DFT results

[r2SCAN+SOC] LaSc2Ga2 (space group I4/mmm), (100) surface, 8.8 Å film: work function = 3.1 eV
[r2SCAN+SOC] Sc6In2N (space group Fm-3m), (111) surface, 20.6 Å film: work function = 3.9 eV
[DFT (LDA)] ZrTe2 (space group R-3m), two-dimensional (2D) nanosheet, N = 2 layers (remark: doubtful): work function = 5.2 eV
[AM05] VMoP2 (space group P-3m1), (10-10) surface, 8.1 Å film: work function = 4.6 eV
[DFT (r2SCAN)] Pt2Pd2Sn, thin (100)-oriented layer, ~9 Å slab cut parallel to the {100} planes of the tetragonal parent structure: work function = 4.8 eV
[hybrid DFT (HSE06)] PdGaO2 (space group R-3m), (11-20) surface, 13.2 Å film (remark: doubtful): work function = 4.6 eV
[DFT (r2SCAN)] Ca2AuBi(110) surface (space group Fm-3m), thickness t = 7.9 Å (remark: doubtful): work function = 3.3 eV
[N12] PtNi2(100) surface (space group C2/m), thickness t = 15.4 Å: work function = 4.5 eV
[DFT (r2SCAN)] Zr5In3, thin (110)-oriented layer, ~8 Å slab cut parallel to the {101} planes of the tetragonal parent structure: work function = 4.2 eV
[hybrid DFT (HSE06)] Ag3ZnIn8, thin (111)-oriented layer, about 11 Å thick, with gallium in place of the outermost indium (remark: doubtful): work function = 4.1 eV
[r2SCAN+D3(BJ)] SrZnIn2Sn(100) surface (space group I4mm), thickness t = 9.5 Å: work function = 3.9 eV
[DFT-PBEsol] BaAg, thin (010)-oriented layer, with a thickness of about 10 Å: work function = 2.6 eV